## V2AlC MAX phase, [11-20] axis strained uniaxially by -2%
r2SCAN meta-GGA results
volume: 11.7 Å^3/atom

## rhombohedral ordered In0.25Al0.75P0.5As0.5 (R3m, no. 160), at 2 GPa
r2SCAN meta-GGA results
volume: 22.4 Å^3/atom

## TiSnS2Se2 (P1)
HSE06+D3(BJ) results
volume: 21.6 Å^3/atom

## PbSe2 (I4/mcm), at 1 GPa
DFT (PBEsol) results
volume: 25.7 Å^3/atom

## tetragonal MgPdAu6 (I4/mmm, no. 139)
HSE06 hybrid DFT results
volume: 17.1 Å^3/atom

## wolframite-type GaTaO4 (P2/c), +1.2% biaxial strain in the (001) plane
DFT (PBEsol) results
volume: 10.8 Å^3/atom

## hexagonal PbGe5 (P63mc, no. 186)
r2SCAN meta-GGA results
volume: 25.6 Å^3/atom

## rhombohedral HfSe2 (R-3m, no. 166), at 0.5 GPa
DFT-LDA results
volume: 23.6 Å^3/atom

## monoclinic ordered ZnGaSnSb2.5As0.5 (C2, no. 5)
r²SCAN+SOC results
volume: 29.7 Å^3/atom

## hexagonal Mn5Fe (P-62m, no. 189)
r2SCAN meta-GGA results
volume: 10.3 Å^3/atom

## Ge2Sn (I-4m2)
DFT (PBEsol) results
volume: 26.6 Å^3/atom

## tetragonal TiV3Ru4 (P4/mmm, no. 123)
HSEsol results
volume: 13.1 Å^3/atom